{"formula": "RbKSc₂Sb₂O", "sg": "I4mm", "xc": "BEEF-vdW", "E_form [eV/atom]": -1.35}
{"formula": "Ag₂TlSe₂", "sg": "I4/mmm", "xc": "DFT-r2SCAN", "average DOS within approximately ±0.2 eV of the Fermi level [states/eV per atom]": 0.700}
{"formula": "Co₃CuInBi", "sg": "P3m1", "xc": "AM05", "E_form [eV/atom]": 0.28}
{"formula": "Pt₅NiSnSi₂", "sg": "I-4m2", "case": "using the Pt₅NiGeSi₂ cell parameters", "xc": "DFT-PBEsol", "average DOS within approximately ±0.2 eV of the Fermi level [states/eV per atom]": 0.317}
{"formula": "C₁₂H₁₆NiO₂S₈", "sg": "P-1", "xc": "DFT (LDA)", "remark": "doubtful", "directional harmonic mean hole mass ⟨1/mh*⟩⁻¹ [mₑ]": 1.495}
{"formula": "TiOF₂ (titanium oxyfluoride)", "sg": "P4/mmm", "xc": "DFT-HSE06", "remark": "doubtful: it includes the strain energy of another functional's geometry", "E_form [eV/atom]": -3.38}
{"formula": "Au₂AgSn", "sg": "R3m", "xc": "DFT-PBEsol", "average DOS within approximately ±0.2 eV of the Fermi level [states/eV per atom]": 0.309}
{"formula": "CaCuFeP2", "sg": "I-4m2", "xc": "DFT-HSE06", "remark": "not the ground state; doubtful: it includes the strain energy of another functional's geometry", "E_form [eV/atom]": -0.59}